With r²SCAN, we obtain for a Ga atom (neighbours O at 1.83, 1.84, 1.88 and 1.91 Å; nearest metal Ga at 3.06 Å; 2.39 Å from the defect) at interstitial H (charge +1; as a hydroxyl; nearest metals Ga at 2.3 Å, Ga at 2.4 Å, Ga at 2.7 Å, Ga at 2.7 Å and Ga at 3.0 Å) in amorphous Ga2O3 (a-Ga2O3) (remark: not checked against measurements; a learned potential made the glass; without the cell's charged background, about 0.2 eV higher per unit of positive charge; with the core hole its sign may differ) an initial-state Ga 1s binding-energy shift (relative to its element's mean in the defect-free film) of 0.55 eV and an initial-state Ga 1s binding-energy shift (relative to the same atom without the defect) of 0.56 eV.

Calculations on a Ga atom (neighbours O at 1.82, 1.82, 1.85 and 1.95 Å; nearest metal In at 3.04 Å; 3.04 Å from the defect) at interstitial H (charge +1; as a hydroxyl; nearest metals In at 2.5 Å, In at 2.5 Å, In at 2.6 Å, In at 2.9 Å and Ga at 3.0 Å) in a-In-Ga-O (cation ratio In:Ga = 2:1) with r²SCAN (remark: not checked against measurements; a learned potential made the glass; without the cell's charged background, about 0.2 eV higher per unit of positive charge; with the core hole its sign may differ) yield an initial-state Ga 1s binding-energy shift (relative to its element's mean in the defect-free film) of -0.29 eV and an initial-state Ga 1s binding-energy shift (relative to the same atom without the defect) of 0.21 eV.